lithium tantalum niobium oxide Li2TaNbO6 (Amm2), (100) plane strained biaxially by -1.5% by GGA-PBEsol → strain energy 2.742 meV per atom, mean biaxial stress (tension positive) -1.808 GPa
Sn2WZrSe4S4 (C2/m), (100) plane strained biaxially by -0.75% by revPBE → average volume per atom 27.1 Å³ per atom
GaPSe4 (I-4), (001) plane strained biaxially by -1.2% by GGA-PBE → static k value 10.3
tetragonal HfSrO3 (I4/mcm), (001) plane strained biaxially by +1.5% by GGA-PBE → unit cell dimension a 5.865 Å, c lattice constant 8.266 Å, crystallographic density D_x 7.336 g/cc, average nearest-neighbor distance 2.204 Å, min. O–1NN distance 2.067 Å, maximum distance from O to its first-shell neighbors 2.110 Å; vs experiment: unstrained HfSrO3 (perovskite): density 7.74 g/cm³ (from unit-cell volume)
BSb3As4 (Amm2) by GGA-PBEsol → average volume per atom 22.8 Å³ per atom
indium aluminum nitride In4AlN5 (C2/m), (001) plane strained biaxially by +2% by GGA-PBEsol → maximum distance from Al to its first-shell neighbors 2.199 Å, lattice strain perpendicular to the (001) planes -1.434 %
BiAsSeTe2 (R3m) by PBE+D3(BJ) → elastic stiffness c44 34.54 GPa
Fe-Mo compound Fe7Mo (P-6m2), at p = 4 GPa by LDA+SOC → calculated energy gap 0.00 eV
ZnCs2SeSO6 (R-3m), (0001) plane strained biaxially by +0.5% by GGA-PBEsol → conduction-band effective mass 0.55 mₑ
titanium tin selenide TiSnSe4 (P2/m) by LDA → average volume per atom 22.6 Å³ per atom
lead zinc selenide Pb3ZnSe4 (R-3m) by MACE-MPA-0 (machine-learned potential) → elastic stiffness c11 44.12 GPa, elastic stiffness c12 61.60 GPa, elastic stiffness c13 40.88 GPa, elastic stiffness c33 78.43 GPa, elastic stiffness c44 18.57 GPa
AlGaNSb (Pmm2) by GGA-PBE → formation energy per atom -0.20 eV per atom
AlSn (P3m1) by r²SCAN (remark: doubtful) → mean carrier speed at the Fermi energy 9.783 10⁵ m/s
GeSi3O8 (P321), P321 order with 12% unlike pairs by r²SCAN → formation energy per atom -2.72 eV per atom
gallium aluminum phosphide Ga3AlP4 (Amm2) by PW91 → average volume per atom 21.1 Å³ per atom
Ni-Pd compound Ni5Pd3 (I4/mmm) by GGA-PBE → unit cell dimension a 5.298 Å, c lattice constant 7.251 Å, crystallographic density D_x 9.997 g/cc, average nearest-neighbor distance 2.607 Å, min. Pd–1NN distance 2.607 Å, maximum distance from Pd to its first-shell neighbors 2.649 Å